First-principles data

| Compound | Space group | System | Functional | Formation energy [eV] |
|---|---|---|---|---|
| Nb5WCN5 | #8 | neutral nitrogen vacancy (site 5 of 5), 36-atom cell, from the pure elements | r2SCAN | 2.95 |
| La2Pt3IrSn4 | C222 | neutral La vacancy, 30-atom cell, from the pure elements | PBEsol | 4.10 |